{"compound": "non-crystalline In–Ga–Zn oxide with [In]:[Ga]:[Zn] = 2:1:3", "system": "Zn atom (neighbours O at 1.93, 2.02 and 2.05 Å; H at 1.59 Å; nearest metal In at 2.82 Å; 1.59 Å from the defect) at an O vacancy holding two H (charge 0; as two H on metals; the missing O was bonded to 1 Ga and 3 Zn; nearest metals Zn at 1.9 Å, Zn at 2.0 Å, Zn at 2.5 Å, Ga at 3.2 Å and Zn at 3.3 Å)", "method": "r2SCAN", "remark": "such values missed their lab check; a learned potential made the glass", "QCC C_Q for Zn-67 [MHz]": -27.3, "quadrupolar asymmetry": 0.17}
{"compound": "gas-phase dissociation GeCl2(NMe3) → GeCl2 + NMe3", "method": "CCSD(T)//ωB97X-D3(BJ)", "remark": "not checked against measurements", "bond dissociation energy D_0 [eV]": 1.22}
{"compound": "amorphous InGaZnO4 (cooled at 3 K/ps)", "system": "interstitial H (charge 0; as H on metal; nearest metals Zn at 1.7 Å, Zn at 1.7 Å, Ga at 2.8 Å, In at 3.1 Å and In at 3.2 Å)", "method": "HSE06", "remark": "not checked against measurements; a learned potential made the glass; the structure isn't a minimum in HSE06", "½[ε(q+1/q) − ε(q/q−1)], positive if this form is never stable, counting only the hydride at -1 [eV]": 2.10}
{"compound": "gas-phase ligand exchange Ta(N(CH3)2)5 + AlH(CH3)2 → TaH(N(CH3)2)4 + Al(N(CH3)2)(CH3)2", "method": "PBE0-D3(BJ)//ωB97X-D3(BJ)", "remark": "not checked against measurements", "298 K reaction enthalpy [kJ/mol]": -32.8}
{"compound": "gaseous MoS", "system": "name: molybdenum monosulfide", "method": "binary-encounter-Bethe (BEB) theory on G0W0 levels//ωB97X-D3(BJ)", "remark": "not checked against measurements", "maximum total electron ionization cross section σ_max [Å²]": 11.3, "electron impact energy at maximum σ_ion [eV]": 57}
{"compound": "gaseous Co(vtms)(CO)2(NO)", "system": "name: dicarbonyl(nitrosyl)(vinyltrimethylsilane)cobalt", "method": "G0W0@ωB97X-D3(BJ)//ωB97X-D3(BJ)", "remark": "not checked against measurements; spin-contaminated", "electron binding energy of occupied level 37, numbered downward from the highest with degenerate levels taken together [eV]": 22.1, "electron binding energy of occupied level 38, numbered downward from the highest with degenerate levels taken together [eV]": 22.1, "electron binding energy of occupied level 39, numbered downward from the highest with degenerate levels taken together [eV]": 23.0, "electron binding energy of occupied level 40, numbered downward from the highest with degenerate levels taken together [eV]": 24.5, "electron binding energy of occupied level 41, numbered downward from the highest with degenerate levels taken together [eV]": 34.9, "electron binding energy of occupied level 42, numbered downward from the highest with degenerate levels taken together [eV]": 35.7}
{"compound": "Ge–Ge bond scission in the Ge model cluster Ge(GeH₃)(OH)₂–GeH₃ by F⁻(aq)", "system": "adduct-free direct alternative to the lowest reaction path identified, at 1 M etchant with 2 more explicit waters", "method": "ωB97M-V/SMD//B3LYP-D4", "remark": "this method missed its lab check; ωB97M-V's barriers for Ge and SiGe are far above those from measured etch rates", "Gibbs free energy barrier at 25 °C (largest rise from the reactants or any preceding minimum) [kJ/mol]": 106.6}
{"compound": "non-crystalline In-Ga oxide of metal composition In:Ga = 2:1", "system": "O atom (neighbours In at 2.08 Å (which has 4 O), In at 2.23 Å (5 O), In at 2.24 Å (6 O); 3.19 Å from the defect) at interstitial H (charge -1; as H on metal; nearest metals In at 1.8 Å, In at 2.0 Å, In at 2.1 Å, Ga at 3.2 Å and In at 3.5 Å)", "method": "r2SCAN", "remark": "not checked against measurements; a learned potential made the glass; usually not the lowest form at this charge; without the cell's charged background, about 0.2 eV higher per unit of positive charge; with the core hole its sign may differ", "O 1s binding energy shift in the initial-state approximation, relative to the O mean in the pristine film [eV]": 0.15, "initial-state ΔBE(O 1s) vs. the same atom without the defect [eV]": 0.44}